DFT results

orthorhombic VP in #63 by r2SCAN+rVV10 → density of states within about 0.2 eV of the Fermi level 0.634 states/eV per atom, mean Fermi velocity 2.942 10⁵ m/s
trigonal LiCu3SSe in #156 by PET-OMAD-S (machine-learned potential) → lowest optical phonon at the zone centre (negative if imaginary) -83.26 cm⁻¹
V8Pd in I4/mmm by r2SCAN → lattice constant a 8.887 Å, lattice constant c 3.050 Å, density 7.086 g/cm³, mean distance to the nearest neighbour 2.546 Å, shortest distance from Pd to its first shell of neighbours 2.645 Å, longest distance from Pd to its first shell of neighbours 3.050 Å
orthorhombic Ni2Fe3 in #71 by MACE-MPA-0 (machine-learned potential) → lowest optical phonon at the zone centre (negative if imaginary) 96.19 cm⁻¹
GeSi13 in R3m by r2SCAN+rVV10 → formation energy 0.00 eV per atom
orthorhombic BaCdAg2Zn in #22 by SevenNet-l3i5 (machine-learned potential) → shear modulus (Hill average) 6.78 GPa, Young's modulus (Hill average) 19.27 GPa, Poisson's ratio (Hill average) 0.421, longitudinal speed of sound in a polycrystal 2.712 km/s, transverse speed of sound in a polycrystal 1.002 km/s, elastic Debye temperature 114.2 K
monoclinic Al2B2SbAs3 in #8 by MACE-MPA-0 (machine-learned potential) (remark: without LO-TO splitting) → highest zone-center phonon 418 cm⁻¹
tetragonal Cd2OTe in #122, +1.5% equibiaxial strain in (001) by HSE06 → calculated band gap 0.46 eV
hexagonal TlGaSSe in #186 by r2SCAN+D3(BJ) → hole mass (harmonic mean over directions) 0.672 m_e
tetragonal BaPdZn2Si in #107 by SevenNet-l3i5 (machine-learned potential) (remark: without LO-TO splitting) → highest zone-center phonon 224 cm⁻¹
rhombohedral Ta2V3Mo in #166 by OFR2 → volume 15.2 Å³ per atom
monoclinic GaBiSe2 in #12 by r2SCAN → calculated band gap 0.00 eV